Calculated properties

Crystal  Case  Method  Remark  Effective formation energy, measured from the perfectly stoichiometric bulk crystal at 300 °C [eV]
vacant Si site on the Si-terminated (112) facet of MoSi2 in the C11b structure  surface atoms displaced to the lowest-energy structure found in the as-cut cell  DFT-PBEsol  not checked against measurements; may depend on the cell's size; this form of the face wouldn't be stable in equilibrium; may not be converged with the cell's size  0.86
Si adatom on Ni/Si-terminated δ-Ni2Si(011)  ideal surface with the energetically preferred termination  DFT-PBEsol  not checked against measurements; may depend on the cell's size; this ideal face wouldn't be stable in equilibrium  0.34